First-principles data

- reduced-density amorphous InGaZnO$_{4}$ (ρ = 5.53 g cm⁻³), Zn atom (bonded to 4 O; 3.09 Å from the defect) at interstitial H (charge +1; as a hydroxyl; nearest metals Zn at 2.5 Å, Ga at 2.7 Å, In at 2.8 Å, Zn at 2.9 Å and Zn at 3.0 Å): DFT (r2SCAN) (remark: not checked against measurements; a learned potential made the glass; without the cell's charged background, about 0.2 eV higher per unit of positive charge; with the core hole its sign may differ) initial-state Zn 1s binding energy relative to the average for zinc in the defect-free film -0.15 eV, initial-state Zn 1s core-level shift (CLS) from the same atom's binding energy in the pristine structure 0.12 eV